Task: estimate the PBEsol (partly with r²SCAN force constants) + T-matrix and Boltzmann transport result for a substitutional N impurity at the O site in zinc oxide ZnO (charge +1, 2 unpaired electrons, no free-carrier scattering, 1e20 defects/cm³) (remark: the same calculation in r2SCAN missed its lab check on dopants that give free carriers; the defect's scattering is probably a little low; leaves out scattering by the defect's spin or reorientation; from a small supercell, whose images affect the defect strongly; sensitive to a small gap between the defect's levels).
Answer: lattice thermal conductivity perpendicular to the c axis at room temperature 33.4 W/mK and c-axis lattice thermal conductivity κ_L at room temperature 37.0 W/mK

Q: What does HSE06 (partly with r²SCAN force constants) + T-matrix and Boltzmann transport give for Fe on Si's site in zinc-blende GeSi (F-43m) (ordered model, charge -2, 4 unpaired electrons, no free-carrier scattering) (remark: the same calculation in r2SCAN missed its lab check on dopants that give free carriers; leaves out scattering by the defect's spin or reorientation; the real, disordered material conducts heat much less well)?
A: The lattice heat conductivity for 1 × 10¹⁷ defects per cubic centimetre at room temperature is 132 W/mK, the κ_L at room temperature with 1 × 10¹⁸ defects/cm³ is 124 W/mK, the κ_L at room temperature with 1 × 10¹⁹ defects/cm³ is 93.3 W/mK, the lattice contribution to the thermal conductivity at room temperature with 1 × 10²⁰ defects per cm³ is 46.1 W/mK and the lattice part of the thermal conductivity at room temperature with 1 × 10²¹ defects per cm³ is 16.5 W/mK.